DFT results

1. Ta$_2$Cr$_2$MoFe [C2/m]: DFT-PBEsol cell volume per atom 14.0 Å3/atom
2. Zr$_3$Ti$_3$SiAs$_2$ [P-62m]: DFT (r2SCAN) cell volume per atom 17.6 Å3/atom
3. HfZrBi [I4mm]: DFT-PBEsol cell volume per atom 22.5 Å3/atom
4. Cs$_4$HF$_2$Br [Pmmm]: hybrid DFT (HSE06) cell volume per atom 35.1 Å3/atom
5. TaNbNi$_4$Cu$_2$ [Pmm2]: DFT-PBEsol cell volume per atom 12.2 Å3/atom
6. TaRu$_2$ [Fd-3m]: PET-OMat-S (machine-learned potential) cell volume per atom 15.6 Å3/atom
7. Al$_4$Ga$_2$AsP$_5$ [P1]: DFT-PBEsol cell volume per atom 20.7 Å3/atom
8. Cd4S2SeTe [Amm2]: DFT (r2SCAN) cell volume per atom 28.6 Å3/atom